First-principles data

When a C dangling bond (backed by three Si) near the interface of SiO2 on the polar faces of 4H-SiC (model 4) (1.0 Å into the 4H-SiC from interface 2, the C face, (000-1), of 4H-SiC against SiO2) is calculated with HSE06 (remark: one site in one model; this method failed its lab check), the E(0/-1) − EV in terms of the 4H-SiC valence band edge is 1.67 eV, the thermodynamic charge-transition level ε(0/-1) below the conduction-band minimum of 4H-SiC is 1.46 eV, the thermodynamic transition level ε(0/-1) relative to the valence band maximum of amorphous SiO2 is 4.17 eV and the EC − Et (0/-1, a-SiO2) is 3.30 eV.